DFT results

| Crystal | Space group | Case | Method | Remark | Result |
|---|---|---|---|---|---|
| m-HfO2 | - | B interstitial (B_{i}), total magnetic moment 1 μB for q = +2 and 0 μB for q = +1, metastable configuration at q = +1 | r2SCAN meta-GGA | one charge is never the lowest (negative U); the host also self-traps holes; such values missed their lab check | PL FWHM (0 K, hole capture, initial charge +1) 0.59 eV |
| beta-N4Si3 | P63/m | Fe interstitial (Fe_{i}), total magnetic moment 3 μB for q = -1 and 2 μB for q = -2, metastable configuration at q = -2 | DD-r2SCAN | such values missed their lab check | PL FWHM (0 K, hole capture, initial charge -2) 0.53 eV |
| α-GaN | - | Li–vacancy defect pair (LiGa–VN), spin-polarized, total moment 0 μB at charge state +1 and 1 μB at charge state 0 | HSE06 hybrid DFT | one charge is never the lowest (negative U); such values missed their lab check | photoluminescence linewidth at 0 K for recombination of a conduction-band electron with the defect in charge state +1 0.42 eV |
| c-Si | - | substitutional Pt dopant (PtSi), spin-polarized, total moment 1 μB at charge state +1 and 0 μB at charge state 0 | DD-r2SCAN | the spin is unsure; such values missed their lab check | PL FWHM (0 K, hole capture, initial charge 0) 0.11 eV |
| sapphire (Al2O3) | - | Sb substitutional on Al (SbAl), spin-polarized, total moment 1 μB at charge state +1 and 0 μB at charge state 0 | HISS | one charge is never the lowest (negative U); such values missed their lab check | photoluminescence linewidth at 0 K for recombination of a conduction-band electron with the defect in charge state +1 0.80 eV; PL FWHM (0 K, hole capture, initial charge 0) 0.72 eV |
| quartz (O2Si) | P3221 | Sn–vacancy defect pair (SnSi–VO), spin-polarized, total moment 0 μB at charge state 0 and 1 μB at charge state -1 | HISS | such values missed their lab check | PL FWHM (0 K, hole capture, initial charge -1) 0.60 eV |
| 4H-CSi | P63mc | Mg–vacancy defect pair (MgSi–VC), at the h site of C and the k site of Si, spin moment 0 μB in charge state 0 and 1 μB in charge state -1 | HSE06 hybrid DFT | such values missed their lab check | photoluminescence linewidth at 0 K for recombination of a conduction-band electron with the defect in charge state 0 0.35 eV; PL FWHM (0 K, hole capture, initial charge -1) 0.39 eV |